First-principles data

CaCu2O4 (space group Pmna), copper-site zinc (ZnCu), 1 out of 8 / PBEsol / total spin magnetic moment of the cell: 1 μ_B / maximum local spin moment: 0.181 μ_B
BaMgO2(100) surface (space group P4/nmm), 5.9 Å thick layer / HISS / EA: 1.14 eV
CuV2F12, fluorine-site oxygen (O_F) (site 6 of 6) in a sheet, 8.33% O-doped / r2SCAN (remark: doubtful) / ionization potential: 8.65 eV
CsRbVF2Br4 (space group I-4m2) / r2SCAN / formation energy per atom: -2.17 eV per atom
SiSb2Te4 (space group R-3m), isolated sheet, 1 ML / rev-vdW-DF2 / harmonic mean of the directional hole effective masses: 0.362 m₀
Ta4Rh5In (space group P4/mmm) / WC / density of states within about 0.2 eV of the Fermi energy: 0.730 states/eV per atom
BPSe4(100) surface (space group I-4), 5.6 Å thick layer / r2SCAN+rVV10 / EA: 4.28 eV
TiAl2 (space group Cmmm), aluminum-site cadmium (CdAl) (site 1 of 3), 1 out of 24 / BLYP (remark: doubtful: it includes the strain energy of another functional's geometry) / ΔE_sub: 0.89 eV
TiMo5Al2 (space group P-4m2), Zn substituting for Al, 25% Zn / HSE12s / density of states within about 0.4 eV of the Fermi energy: 0.543 states/eV per atom
ScCrO4 (space group I4_1/amd), chromium-site tungsten (WCr), 1 out of 6 / r2SCAN / unit cell dimension a: 6.782 angstrom / c-axis lattice parameter: 6.190 angstrom / doped-site bond distance d_avg, averaged over the 4 nearest neighbours: 1.761 angstrom / atomic volume change ΔΩ/Ω_0: 2.409 %
TaPt2Ni (space group Pmmn) / PBEsol / density of states within about 0.2 eV of the Fermi energy: 0.502 states/eV per atom / Hill shear modulus: 105.2 GPa / polycrystalline Young's modulus (Hill): 280.4 GPa / ν_H: 0.332 / isotropic aggregate V_P: 4.781 km s⁻¹ / v_t (polycrystal): 2.398 km s⁻¹
YSc5Ni2Zn4 (space group C2/m) / PBEsol / cell volume per atom: 17.6 Å^3/atom